Computed values

[hybrid DFT (HSE06)] TiFeCo6 in P4/mmm: computed Eg = 0.0 eV
[DFT (r2SCAN)] Y2Ir4CuP3 in P-4m2: computed Eg = 0.0 eV
[hybrid DFT (HSE06)] SrZn2WN4 in I-42m: computed Eg = 2.9 eV
[hybrid DFT (HSE06)] BaNiSi in P4/nmm: computed Eg = 0.0 eV
[DFT (r2SCAN)] Pt6In2BP in I4mm: computed Eg = 0.0 eV
[hybrid DFT (HSE06)] ordered GaTeBr0.5Cl0.5 in Cm: computed Eg = 1.8 eV
[DFT (r2SCAN)] LaMn4Si2 in Cmmm: computed Eg = 0.0 eV
[DFT (r2SCAN)] BaVN3 in P21/m: computed Eg = 0.0 eV
[hybrid DFT (HSE06)] In2SbP in I-42d: computed Eg = 0.8 eV
[hybrid DFT (HSE06)] Cs2Be3Se4 in Ibam: computed Eg = 3.5 eV
[r2SCAN+rVV10] CsKLiBr3 in Cmcm: computed Eg = 5.0 eV
[hybrid DFT (HSE06)] KBa4Sb3O12 in Im-3m: computed Eg = 3.9 eV
[hybrid DFT (HSE06)] C8H20Cu4N2O18P4 in P-1: computed Eg = 4.0 eV
[hybrid DFT (HSE06)] BaSr2In2O6 in I4/mmm: computed Eg = 2.1 eV
[r2SCAN+U] Zn5MnO4(BO3)2 in Pmc21: computed Eg = 0.0 eV
[DFT (r2SCAN)] Sr2Cu4AgGe3 in P-4m2: computed Eg = 0.0 eV
[GW (G₀W₀@HSE06)] chalcopyrite ZnGeSb2: computed Eg = 0.7 eV
[GW (G₀W₀@HSE06)] Lu3BiO3 in C2/m: computed Eg = 0.8 eV
[hybrid DFT (HSE06)] CsLiCd3O4 in Cm: computed Eg = 2.3 eV
[hybrid DFT (HSE06)] C14H18Br2I2N2 in P-1: computed Eg = 3.5 eV
[hybrid DFT (HSE06)] KAuC2 in P4/mmm: computed Eg = 2.8 eV
[hybrid DFT (HSE06)] BaCaMnS3 in Pnma: computed Eg = 2.7 eV
[hybrid DFT (HSE06)] Cu2FeSiS4 in Pmn21: computed Eg = 2.5 eV
[hybrid DFT (HSE06)] Au4ZnSn in P2/m: computed Eg = 0.0 eV
[hybrid DFT (HSE06)] C10H10Br2CdN2S2 in Fdd2: computed Eg = 3.6 eV
[hybrid DFT (HSE06)] CePdGe in P63/mmc: computed Eg = 0.0 eV
[r2SCAN+rVV10] C14H10CdN12S2 in P21/c: computed Eg = 2.4 eV
[r2SCAN+rVV10] Na2TlNp3Te6 in C2/m: computed Eg = 0.8 eV
[hybrid DFT (HSE06)] Sb2O2(CO3) in Cm: computed Eg = 3.6 eV
[hybrid DFT (HSE06)] La2CSe in R-3m: computed Eg = 0.4 eV
[DFT (r2SCAN)] IrV2Te6 in C2/m: computed Eg = 0.0 eV
[hybrid DFT (HSE06)] PdPtBr6 in P-31m: computed Eg = 1.9 eV